DFT results

[HSE06+D3] AlAsO3 (R-3): magnetic moment = 0.0 μB per atom
[DFT-r2SCAN] Ca2AuSi (Amm2): magnetic moment = 0.0 μB per atom
[r2SCAN+rVV10] Si(NH2)N (Pca21): magnetic moment = 0.0 μB per atom
[DFT-PBE] ZrHgCd2 (Cmcm): magnetic moment = 0.0 μB per atom
[vdW-DF3-opt2] ordered Sn0.5Ge0.5O (P-1): magnetic moment = 0.0 μB per atom
[DFT-r2SCAN] RbPd2P2 (Cmmm): magnetic moment = 0.0 μB per atom
[DFT-r2SCAN] CaYS2 (R-3m): magnetic moment = 0.0 μB per atom
[DFT-PBE] BaCuSi (P63/mmc): magnetic moment = 0.0 μB per atom
[DFT-r2SCAN] YAlGe (Cmcm): magnetic moment = 0.0 μB per atom
[DFT-r2SCAN] Li2ZrF6 (P-31m): magnetic moment = 0.0 μB per atom
[DFT-r2SCAN] RuCO3 (R-3c): magnetic moment = 0.0 μB per atom
[r2SCAN+rVV10] CaN (C2/m): magnetic moment = 0.0 μB per atom
[DFT-r2SCAN] Ir3Ge5Si2 (I4/mmm): magnetic moment = 0.0 μB per atom
[DFT-r2SCAN] Co2Ni3Al4 (C2/m): magnetic moment = 0.4 μB per atom
[r2SCAN+rVV10] Lu3InSe6 (Fdd2): magnetic moment = 0.0 μB per atom
[DFT-r2SCAN] LiMgHfPd (P4/nmm): magnetic moment = 0.0 μB per atom